HSE predicts that S₁₆Se₉W₈ in P3̄ has a calculated band gap of 1.63 eV.

r2SCAN+rVV10 predicts that tetragonal O₃W in P4/nmm has a modulus of rigidity (G) of 100 GPa and a Young's modulus of 253 GPa.

r2SCAN+rVV10 gives Be2ClF7 in Ama2 a density ρ of 2.28 g/cm3, a formation energy with respect to competing phases of 34 meV atom⁻¹ and a cohesive energy of 3.90 eV per atom.

r²SCAN gives AlLi₂Pt in F4̄3m a resistivity ρ at 300 K of 7.2 μΩ·cm.